crystal	space group	case	functional	remark	result
a 6-atom Zn cluster on bare θ-TaN(0001), ending in Ta	-	lowest flat-lying form	PBEsol	-	minimum intra-cluster Zn-Zn bond length 2.52 Å; closest contact with a surface Ta atom 2.52 Å; Bader charge transfer from the cluster to the support (positive when the cluster loses electrons) -1.22 e; Hirshfeld-partitioned net spin moment on the supported cluster 0.0 Bohr magnetons; binding energy of the cluster to the surface, relative to the free cluster in the same frozen geometry (positive if bound) 11.33 eV
fluorinated rutile SnO2(110) (9.3 F/nm²)	-	reaction Sn* + 4 F* + iPrOH(g) → Sn vacancy + SnF3(OiPr)(g) + HF(g) at a top Sn atom (originally bonded to 5 O and 1 F), 1.29 nm² surface cell	ωB97M-V//r2SCAN+rVV10	r2SCAN+rVV10 missed its lab check on which materials etch; sensitive to the slab's thickness	overall reaction energy per atom removed 6.10 eV
unpassivated germanium (100) in the p(2×2) tilted-dimer structure	-	surface Ge atom (bonded to 3 Ge, and to Cl of the adsorbate; 0.6 Å below the adsorbate-free surface's top heavy atom) beside intact adsorbed ZrCl4, adsorbed at an areal density of 0.78/nm²	r2SCAN ΔSCF on r2SCAN+rVV10 geometries	its lab check passed, but had no case like this; a 3p hole stands in for the 3d one	EB(Ge 3d5/2) (adsorbate-free surface E_vac = 0, calibrated to one experimental line) 34.26 eV; EB(Ge 3d5/2) − EB(substrate Ge 3d5/2) 0.46 eV; initial-state Ge 3d5/2 chemical shift referenced to the substrate signal 0.40 eV; final-state contribution to the Ge 3d5/2 core-level shift relative to the substrate peak 0.06 eV
α-cristobalite SiO2(101) with 4.9 single silanols per nm²	-	reaction O-SiH2(NEt2)* + H2O2 → O-SiH2(OOH)* + HNEt2 (co-reactant's ligand exchange; following O-H* + SiH2(NEt2)2 → O-SiH2(NEt2)* + HNEt2; the grafted Si is bonded to one O of the surface), 1.63 nm² cell	HSE06-D3(BJ)//r2SCAN+rVV10 with a CCSD(T) cluster correction	r2SCAN+rVV10 missed its lab check on barriers; other bonds change too	Ea (from the adsorbed state) 0.49 eV; barrier height measured from the separated reactants -0.14 eV; reverse activation barrier Ea,r with respect to the adsorbed products 0.90 eV; overall Ea (max. rise from any state to a later state, incl. desorption) 0.76 eV
gas-phase dissociation Zr(OMe)4(OMe2)⁻ (in loosely held pieces) → Zr(OMe)3(OMe2) + OCH3⁻	-	-	ωB97M-V//ωB97X-D3(BJ)	not checked against measurements	reaction energy for dissociation at 0 K 4.39 eV
Zr in place of one Ir atom 0.6 Å below the Si-terminated IrSi(011) surface	-	axes b < a < c, Zr relaxes off the site	BEEF-vdW on rescaled rev-vdW-DF2 geometries	the same calculation in rev-vdW-DF2 missed its lab check on pure metals; reference state: a whole plane shifted sideways, so it may depend on the slab's size	segregation energy E_seg with respect to the same type of site at a depth of 3.5 Å (negative if this site is favoured) -0.20 eV
hydroxylated α-Al2O3(0001), with 15.3 bridging OH per nm²	-	reaction O-WF5* + H2O → O-WF4(OH)* + HF (co-reactant's ligand exchange; following O-H* + WF6 → O-WF5* + HF; the grafted W is bonded to one O of the surface), 1.37 nm² supercell	HSE06-D3(BJ)//r2SCAN+rVV10	r2SCAN+rVV10 missed its lab check on barriers; other bonds change too	reverse activation barrier Ea,r with respect to the adsorbed products 1.19 eV
Pd2Si	P-62m	Cd migration by the vacancy mechanism, on Pd's site, paired with a vacancy of Pd	r2SCAN	-	Bader atomic charge of cadmium in the transition-state configuration 0.51 e; m_Cd at the TS 0 Bohr magnetons; relaxation volume ΔV_rel at the transition state 7.2 Å3; shortest Cd-Pd interatomic distance at the saddle point 2.61 Å; shortest Cd-Si interatomic distance at the saddle point 2.72 Å
ZrSi2	Cmcm	C49 structure, axes c < a < b, in shear on (100) along [001], other stresses relaxed	RPBE	not checked against measurements; in r2SCAN an instability sets in before the peak	engineering shear strain γ at the ideal shear strength 24.5 %
B-Nb2O5	-	Br_O, at the 4e position coordinated by 2 Nb atoms, mean bond length 1.93 Å, using elemental reservoirs	HSE06	not checked against measurements	energy of defect formation with the Fermi level at the gap centre 2.53 eV; defect charge state q (EF at midgap) 1 e; defect formation energy ΔHD,q (q = +1, EF = EV) 0.48 eV; defect formation energy ΔHD,q (q = 0, EF = EV) 4.35 eV
amorphous phase of In-Ga-Zn-O with 4:2:3 cation stoichiometry	-	Zn atom (bonded to 4 O; 2.81 Å from the defect) at interstitial H (charge -1; as H on metal; nearest metals Zn at 1.6 Å, In at 2.0 Å, Zn at 2.7 Å, Zn at 2.8 Å and Zn at 3.1 Å)	r2SCAN	not checked against measurements; a learned potential made the glass; usually not the lowest form at this charge; includes a lasting rearrangement of the glass; without the cell's charged background, about 0.2 eV higher per unit of positive charge; with the core hole its sign may differ	initial-state zinc 1s core-electron binding energy minus its mean value in the film without defects 0.26 eV; Zn 1s BE shift (initial state only, same atom, defective minus pristine) -0.12 eV
rock-salt ZnO with 2.08% Ge substitution and 2.08% compensating cation vacancies (both per cation site)	-	0 GPa, Zn46GeO48 quasirandom supercell, single configuration	PBEsol	not checked against measurements	a 4.262 Å